r2SCAN with half a core hole predicts that an O atom (neighbours Zn at 1.83 Å (which has 4 O), Zn at 1.91 Å (4 O), Zn at 1.92 Å (4 O)) in amorphous In-Ga-Zn oxide (In:Ga:Zn = 1:1:2) (defect-free, quenched sample 1, 1 eV broadening, energy scale calibrated to ZnO's measured peak) (remark: such values missed their lab check; a learned potential made the glass) has an onset of the O K-edge absorption (where the cross-section reaches 0.25 Mb) of 531.47 eV, a centroid of the O K-edge absorption (over 528 to 548 eV) of 538.82 eV, a peak energy of the O K-edge absorption (1st of 5 peaks) of 533.7 eV, a peak energy of the O K-edge absorption (2nd of 5 peaks) of 536.0 eV, a peak energy of the O K-edge absorption (3rd of 5 peaks) of 537.5 eV and a peak energy of the O K-edge absorption (4th of 5 peaks) of 539.3 eV.
RPBE//rev-vdW-DF2 predicts that Ru(PF2)2(PF3)2 adsorbed on Ru(0001) (remark: the same calculation in rev-vdW-DF2 missed its lab check) has a formation energy (against Ru(s), HF(g), PH3(g) and H2(g)) of -6.99 eV.
optB88-vdW//rev-vdW-DF2 gives the reaction Ti(N(CH3)2)* → Ti(CH3NCH2)* + H* on Si-terminated TiSi(210) (axes b < c < a) (remark: this method puts whole depositions too far uphill) a reaction energy (each species adsorbed separately) of 0.29 eV.
r2SCAN-D4//ωB97X-D3(BJ) gives the gas-phase dissociative ionization e⁻ + RuCpEt → RuEt⁺ (rearranged) + Cp + 2 e⁻ (remark: not checked against measurements) a thermochemical threshold energy at 0 K of 10.86 eV.
ωB97X-D3(BJ) gives gaseous Zr(OMe)4(CO)⁻ (doublet, anion of: carbonyltetramethoxozirconium) a Hirshfeld charge on the Zr atom of 0.69 e, a least positive Hirshfeld charge on one methoxo ligand of -0.34 e, a most positive Hirshfeld charge on one methoxo ligand of -0.32 e, a Hirshfeld charge on the carbonyl ligand of -0.35 e, a Hirshfeld spin population on the Zr atom of 0.21 and a Hirshfeld spin population on each methoxo ligand of 0.02.
r2SCAN meta-GGA predicts that interstitial O2 in low-density a-InGaZnO4 (5.53 g/cm³) (charge -1, as a superoxide ion, with O bonded to Ga at 2.13 Å, and O bonded to In at 2.33 Å) (remark: a learned potential made the glass) has a O-O bond length of 1.320 Å, a highest harmonic wavenumber of the defect's atoms, with the host held of 1192 cm-1 and a mean Bader charge of that O of -0.38 e.
HSE06 hybrid DFT predicts that a single oxygen atom adsorbed on a suspended InSe monolayer has a most stable charge with Fermi level in mid gap of 0.00 e and an only stable charge of 0.00 e.
r2SCAN + a Boltzmann size-effect model predicts that LiBi (space group P4/mmm) ((100) top surface, current in that plane and perpendicular to [010], single crystal with fully diffuse surfaces) (remark: not checked against measurements; its bulk resistivity comes from a calculation that missed its lab check) has a thin-film resistivity at 295 K (5 nm thick) of 38.1 μΩ cm, a thin-film resistivity at 295 K (10 nm thick) of 29.7 μΩ cm and a thin-film resistivity at 295 K (20 nm thick) of 25.7 μΩ cm.
DD-RSH-CAM gives La on W's site in 2H-WS2 (space group P63/mmc) (remark: not converged with the cell's size; less sure for a partly filled d or f shell; a charge may not be stable; this method missed its lab check) a transition level above valence band (-2/-3) of 1.48 eV and a transition level below conduction band (-2/-3) of 0.13 eV.
ωB97M-V/SMD//B3LYP-D4 with no outer waters gives ZnI(H2O)5⁺ (aq) (singlet octahedral complex) an intrinsic atomic orbital charge on Zn of 1.50 e, an intrinsic atomic orbital charge on the I ligand of -0.79 e, a mean intrinsic atomic orbital charge per water ligand of 0.06 e and an intrinsic atomic orbital charge on the most positive H of 0.432 e.
HSE06 on r2SCAN geometries gives a Ga atom (neighbours O at 1.86, 1.91 and 2.07 Å; nearest metal Zn at 3.17 Å; 1.57 Å from the defect) with the most spin in its sphere at an O vacancy (charge +1; the missing O was bonded to 2 Ga and 1 Zn; nearest metals Ga at 1.6 Å, Zn at 2.6 Å, Ga at 2.7 Å, Ga at 3.1 Å and Zn at 3.2 Å) in amorphous Ga-Zn oxide (Ga:Zn = 1:1) (remark: not checked against measurements; a learned potential made the glass; this method's Ga and In couplings were 30 to 70% too small in two measured radicals; the isotropic part lacks core polarization; this form is never the stable one in HSE06) an isotropic ⁶⁹Ga hyperfine coupling of 4338 MHz, a principal ⁶⁹Ga hyperfine value (smallest in size) of 4263 MHz, a principal ⁶⁹Ga hyperfine value (middle in size) of 4265 MHz and a principal ⁶⁹Ga hyperfine value (largest in size) of 4485 MHz.
ωB97M-V//ωB97X-D3(BJ) gives the gas-phase dissociation ZrCl3I⁺ → ZrCl3 + I⁺ (remark: not checked against measurements; includes a large, rough spin-orbit shift) a dissociation energy at 0 K of 3.79 eV.
rev-vdW-DF2//r2SCAN+rVV10 predicts that (1-ethyl-1,4-cyclohexadiene)(ethylbenzene)ruthenium adsorbed on a full inhibitor layer of bis(dimethylamino)dimethylsilane (bound by SiMe2(NMe2)2 + H* → SiC4H12N* + C2H7N; 2.1 per nm²), less one molecule per cell, on OH-terminated amorphous SiO2 (4.1 OH nm⁻²) (slab cell with a surface area of 1.45 nm²) (remark: not checked against measurements; one patch of a glass that a learned potential made; the reference layer relaxed to a lower form; the slab has a lower form) has a molecular adsorption energy (negative if bound) of -0.96 eV.
harmonic transition-state theory on RPBE//rev-vdW-DF2 gives the reaction of Rh(acac)3* with O* on Rh(211) to give Rh(CH3C(O)CHC(CH2)O)(acac)2* and OH* (acac: acetylacetonate) a log10 of the forward rate constant in s⁻¹ (200 °C, per site at unit coverages) of -11.2, a log10 of the forward rate constant in s⁻¹ (300 °C, per site at unit coverages) of -7.2, a log10 of the forward rate constant in s⁻¹ (400 °C, per site at unit coverages) of -4.4 and a log10 of the backward rate constant in s⁻¹ (300 °C, per site at unit coverages) of -9.2.
DD-RSH-CAM gives Ag in an interstitial position in alpha-alumina (space group R-3c) (remark: a lower state may be missing; the carriers may be the host's own; a further charge may be stable; this method missed its lab check) a lowest stable charge of -1 e.
transition-state theory on r2SCAN+rVV10 (no better than guessing on published processes) predicts that the initial uptake of bis(tert-butylimido)bis(dimethylamido)molybdenum after the inhibitor butanal (100 Pa; a layer with a one-molecule gap in each cell wherever it stays) on clean TiN(100) versus amorphous SiO2 with a surface OH density of 4.1 per nm² (precursor supplied at 10 Pa) (remark: this method missed its lab check on sticking probabilities; first steps on ideal surfaces, not a film's selectivity; one patch of a glass that a learned potential made; the limits are for a further step that takes 1 s or no time; the slab has a lower form; this approach missed its lab check on selectivity; uptake on SiO2 may be too high; uptake on TiN(100) is rough) has a lower limit of log10 of the uptake rate on TiN(100) over that on SiO2 (250 °C) of -25.0, a lower limit of log10 of the uptake rate on TiN(100) over that on SiO2 (350 °C) of -24.6, a upper limit of log10 of the uptake rate on TiN(100) over that on SiO2 (250 °C) of -23.6 and a upper limit of log10 of the uptake rate on TiN(100) over that on SiO2 (350 °C) of -21.6.